Simulation summary

tetragonal NaYO2 in I41/amd | DFT (PBEsol) | formation energy -2.89 eV/atom
monoclinic BeMg2Zn2SeTe4 in Cm | DFT (PBEsol) | formation energy -0.57 eV/atom
triclinic C4H5BrAtN3 in P-1 | optB86b-vdW (remark: doubtful: it includes the strain energy of another functional's geometry) | formation energy -0.12 eV/atom
tetragonal ScPt2Cd in P4/mmm | WC | formation energy -0.81 eV/atom